{"compound": "Ba4Mg3Ag", "space_group": "P4/mmm", "system": "(110) surface, 11.9 Å film", "method": "HSE06", "remark": "doubtful: it includes the strain energy of another functional's geometry", "surface energy [J/m2]": 0.40}
{"compound": "orthorhombic Hf2N", "space_group": "No. 58", "system": "(001) face, 4.8 Å slab", "method": "r2SCAN", "work function [eV]": 3.51}
{"compound": "trigonal LaSi2SrZn2", "space_group": "No. 164", "system": "(11-20) face, 10.5 Å slab", "method": "r2SCAN", "density of states within about 0.2 eV of the Fermi level [states/eV per atom]": 0.482}
{"compound": "beta-CN2Sr", "system": "(11-20) face, 5.9 Å slab", "method": "HSE06", "mean distance to the nearest neighbour [Å]": 1.546, "distance between the film's outermost nuclei [Å]": 3.756, "shortest distance between two atoms [Å]": 1.221}
{"compound": "AuAg4Sn", "space_group": "Pm", "method": "HSE06", "density of states within about 0.4 eV of the Fermi level [states/eV per atom]": 0.211}
{"compound": "tetragonal Fe4Ge2Hf", "space_group": "No. 136", "method": "PBEsol", "remark": "without LO-TO splitting", "top optical phonon [cm-1]": 360}
{"compound": "rhombohedral F6PdRb", "space_group": "No. 166", "system": "(11-20) face, 3.9 Å slab", "method": "HSE06", "remark": "doubtful: the cells may be in different spin or electronic states, so their differences needn't come from the stated change", "density of states within about 0.2 eV of the Fermi level [states/eV per atom]": 0.457}
{"compound": "tetragonal CrNi2", "space_group": "No. 139", "system": "(001) face, 5.3 Å slab", "method": "PBEsol", "density of states within about 0.2 eV of the Fermi level [states/eV per atom]": 1.331}
{"compound": "MgHfN2", "space_group": "I41/amd", "system": "Au substituting for Mg, 1 in 8", "method": "TPSS", "calculated gap between filled and empty levels [eV]": 0.000}
{"compound": "orthorhombic ordered Sn0.75Si0.25O2", "space_group": "No. 71", "method": "PBEsol", "static permittivity": 14.7}
{"compound": "tetragonal AlTa2W", "space_group": "No. 123", "system": "neutral Ta on the W site, simulation box of 32 atoms", "method": "HSE12s", "density of states within about 0.4 eV of the Fermi level [states/eV per atom]": 0.447}
{"compound": "tetragonal Cr5Mo4", "space_group": "No. 139", "system": "neutral Mo monovacancy, in the molybdenum-rich limit, using a cell of 27 atoms", "method": "LDA", "remark": "doubtful: it includes the strain energy of another functional's geometry", "defect formation energy [eV]": 3.31}
{"compound": "trigonal Na3InCl6", "space_group": "P-31c", "system": "(0001) surface, 12.4 Å film", "method": "mTASK", "ionization energy [eV]": 8.96}
{"compound": "D024 TiPt3", "space_group": "P63/mmc", "method": "vdW-DF3-opt1", "remark": "doubtful: it includes the strain energy of another functional's geometry", "energy of formation [eV/atom]": -0.89}
{"compound": "orthorhombic Cu2PbS4Zn", "space_group": "No. 31", "method": "PET-OMAD-S (machine-learned potential)", "bulk modulus [GPa]": 68}
{"compound": "rhombohedral AgBi6Pt", "space_group": "No. 148", "system": "(11-20) face, 7.0 Å slab", "method": "MGGAC", "work function [eV]": 4.14}
{"compound": "cubic AlBa2O6W", "space_group": "No. 225", "system": "Zn-on-Al substitution, substituted fraction x = 1/4", "method": "HSE06", "remark": "doubtful: the run may have ended in a false, metastable or unconverged electronic or spin state", "substitution energy [eV]": 1.49}
{"compound": "Ge4IrPt", "system": "(110) film, roughly 8 Å in thickness, outermost Ir sites occupied by Ru", "method": "PBEsol", "mean distance to the nearest neighbour [Å]": 2.502, "height between the outermost atoms [Å]": 6.407, "distance from a replaced site to the nearest atom of the rest of the film [Å]": 2.454}
{"compound": "Rh2AsBi", "space_group": "P21/c", "system": "neutral As-on-Bi antisite, 32-atom cell", "method": "BEEF-vdW", "density of states within about 0.4 eV of the Fermi level [states/eV per atom]": 0.558}
{"compound": "tetragonal MgTe", "space_group": "No. 136", "system": "neutral interstitial Cu, in the magnesium-rich limit, using a cell of 32 atoms", "method": "r²SCAN+SOC", "remark": "doubtful: it includes the strain energy of another functional's geometry", "defect formation energy [eV]": 2.51}
{"compound": "orthorhombic Cu2MnSe4Si", "space_group": "No. 31", "system": "Ga-on-Si substitution, substituted fraction x = 1/4", "method": "PBEsol", "net spin moment of the cell [μB]": 19, "largest spin moment on one atom [μB]": 4.093}
{"compound": "trigonal LiMn2Se6Zr", "space_group": "No. 164", "system": "neutral Zr self-interstitial, simulation box of 30 atoms", "method": "r²SCAN+rVV10", "density of states within about 0.4 eV of the Fermi level [states/eV per atom]": 0.357, "spin polarisation near the Fermi level [%]": 72.74, "net spin moment of the cell [μB]": 24.07, "largest spin moment on one atom [μB]": 4.215}
{"compound": "tetragonal HfN2V2W", "space_group": "No. 99", "system": "(110) face, 8.7 Å slab", "method": "r2SCAN", "work function [eV]": 3.74}
{"compound": "monoclinic MoSSe7W2Zr", "space_group": "No. 6", "method": "rev-vdW-DF2", "energy of formation [eV/atom]": -0.73}
{"compound": "trigonal Pb3S2Se4Sn3", "space_group": "No. 164", "system": "Al-on-Sn substitution (site 1 of 2), substituted fraction x = 1/12", "method": "r2SCAN", "calculated gap between filled and empty levels [eV]": 0.000}
{"compound": "trigonal B4HfIr3", "space_group": "No. 147", "method": "r²SCAN+SOC", "density of states within about 0.4 eV of the Fermi level [states/eV per atom]": 0.253}
{"compound": "CsSrSb", "space_group": "P4/nmm", "method": "PBEsol+D3(BJ)", "hole mass (harmonic mean over directions) [m_e]": 0.965}
{"compound": "tetragonal GeIn2N4Zn", "space_group": "No. 121", "system": "Au-on-Zn substitution, substituted fraction x = 1/4", "method": "rev-vdW-DF2", "calculated gap between filled and empty levels [eV]": 0.000}
{"compound": "VWRu", "space_group": "P4/nmm", "system": "(100) surface, 4.5 Å film", "method": "MGGAC", "remark": "doubtful", "work function [eV]": 4.08}
{"compound": "tetragonal BaCoLaMg2", "space_group": "No. 123", "system": "neutral La monovacancy, 30-atom cell, chemical potentials of the pure elements", "method": "HSE06", "remark": "doubtful: it includes the strain energy of another functional's geometry", "defect formation energy [eV]": 2.10}
{"compound": "tetragonal As2CuLu", "space_group": "No. 129", "system": "(100) face, 9.5 Å slab", "method": "HSE03", "calculated band gap [eV]": 0.00}
{"compound": "tetragonal As4CdGeIn2", "space_group": "No. 121", "system": "(100) face, 9.0 Å slab", "method": "HSE06", "ionization energy [eV]": 5.16}